crystal & symmetry & system & theory & remark & result & experimental value \\
\hline
Nb10CuRh & C2/m, No. 12 & - & GAM & - & computed band gap 0.00 eV & - \\
Ca2Zn2In & P4/mbm, No. 127 & Mg_In, 1 in every 6 substituted & DFT (PBEsol) & - & substitution energy 0.57 eV & - \\
Ag3Cu2 & P4/nmm, No. 129 & - & HSE12 & - & DOS within ~0.2 eV of EF 0.239 states/eV per atom & - \\
Ga3Al3N4P2 & P3m1, No. 156 & Ga_P^× (site 1 of 2), 36-atom supercell, referenced to the pure elements & SG4 & doubtful: it includes the strain energy of another functional's geometry & defect formation enthalpy ΔHf 1.49 eV & - \\
VRh3 & P6_3/mmc, No. 194 & Rh_V^×, supercell of 24 atoms & HSE03 & - & DOS within ~0.4 eV of EF 0.710 states/eV per atom & - \\
InGaSe2 & P-6m2 & Cl substituting for Se (site 2 of 4), 1 in 24 & HSE06+D3(BJ) & - & computed E_LUMO − E_HOMO 0.000 eV & - \\
V2WSi2 & - & (100)-oriented slab, approximately 10 Å thick, indexed in the unit cell of the ordered structure & HSE06 hybrid DFT & - & work function Φ 4.73 eV & - \\
HgGa2Se2 & C2/m & - & PBE0+SOC & doubtful: it relaxed to a cell whose proportions differ from the given one's by over 8% & computed band gap 2.52 eV & - \\
Ti2CrZn & P4/mmm, No. 123 & Mo_Ti, 1 in every 16 substituted & r2SCAN+SOC & - & DOS within ~0.4 eV of EF 0.913 states/eV per atom & - \\
Pt4PdZn5 & P4/mmm, No. 123 & (110) surface plane, 4.0 Å thick film & r2SCAN+SOC & - & work function Φ 4.81 eV & - \\
V2WRh & P4/mmm, No. 123 & (110) surface plane, 8.6 Å thick film & r2SCAN meta-GGA & - & mean NN distance 2.523 Å; film thickness t from the outermost nuclear positions 6.376 Å; shortest nearest-neighbor distance 2.453 Å & - \\
Nb & Cccm & (001) surface, 21.6 Å film & GAM & - & computed band gap 0.00 eV & bulk Nb (phase not stated): band gap = 0 eV (a metal, no gap) \\